DFT results

Calculations on a single Cu adatom on bare C54-TiSi2(001) with r²SCAN+rVV10 (remark: a lower site may have been missed; the thin slab distorts; the surface is metastable, as it has a lower form) yield a nearest-neighbour distance to Si at the saddle point for the most facile hop of 2.22 angstrom, a transition-state height above the clean surface's topmost atom, for the lowest-barrier hop of 1.41 angstrom, a Bader charge at the transition state of the lowest-barrier hop of -0.48 e and a magnitude of the adatom's Hirshfeld spin moment at the transition state of the lowest-barrier hop of 0.00 μB.

With r²SCAN+rVV10, we obtain for a single Os adatom on Si(111), with one Cl on each top Si atom (remark: may depend on the cell and k-mesh) a nearest-neighbour distance to Si at the saddle point for the most facile hop of 2.23 angstrom, a transition-state height above the clean surface's topmost atom, for the lowest-barrier hop of -1.27 angstrom and a magnitude of the adatom's Hirshfeld spin moment at the transition state of the lowest-barrier hop of 0.63 μB.